Computed values

A W-on-Ta substitution (W_Ta) (next to 6 C) in TaMoCN in No. 156 (substituted fraction x = 1/8) was studied in SevenNet-l3i5 (machine-learned potential), where its substitution energy E_sub equals 0.39 eV. In experiments on BaZrO3 (Pm-3m), the band gap is 5.3 eV (cubic perovskite). Within r2SCANh, cubic BaZrO3 in No. 221 is found to have a calculated VBM–CBM gap of 4.63 eV. Within GGA-PBE, AlIn3Sb4 in No. 215 is found to have an E_mix (ref. InSb and AlSb, both F-43m) of 8.329 meV per atom. Within GGA-PBE, FeCo2 in No. 164 is found to have a net spin moment of 1.87 μ_B/atom. Within GGA-PBEsol, Nb in Im-3m is found to have a DOS within ~0.4 eV of EF of 1.349 states/eV per atom. Within PET-OMat-S (machine-learned potential), K2Bi3Pb in No. 166 is found to have a Debye temperature from elastic constants of 103.2 K. When Ta (Im-3m) is measured, the bulk modulus is 194.2 GPa (298 K, isothermal, ultrasonic). Within EAM (force field), Ta in Im-3m is found to have a bulk modulus B of 192 GPa. Al6As5P in Cm was studied in GGA-PBEsol, where its calculated density equals 3.493 g/cm^3, its mean nearest-neighbor separation equals 2.422 angstrom, its lattice parameter a equals 6.913 angstrom, its b-axis lattice constant equals 11.97 angstrom, its cell parameter along the c axis equals 6.913 angstrom and its angle between the a and c axes of the conventional cell equals 109.5 °. The (001) surface of α-MoSi2 in I4/mmm (3.9 Å film) was studied in PET-MAD-S 1.6 (machine-learned potential), where its surface energy σ equals 2.08 J/m². Nb2WVO8 in No. 35 was studied in GGA-PBEsol (remark: not the ground state), where its net spin moment equals 0.19 μ_B/atom. Within PET-OMat-S (machine-learned potential), TaNbP2 in No. 7 is found to have a lowest ω_opt(Γ) (< 0 if imaginary) of 127.1 cm^-1. The (11-20) facet of SnGeTe2 in No. 12 (film thickness 6.5 Å) was studied in GGA-PBEsol (remark: doubtful: the cells may differ in a second way, such as a distortion that only some of them made, so their differences needn't come from the stated change), where its surface energy σ equals 0.49 J/m².